First-principles data

monoclinic HfS3 [P2_1/m] by r2SCAN and r2SCAN+rVV10 => high-frequency dielectric constant 6.80, ionic dielectric constant 3.18, index of refraction (n) 2.61, optical anisotropy Δn 0.510, reflectance R (hν < E_g) 0.199, electronic polarisability 12.9 Å³ per formula unit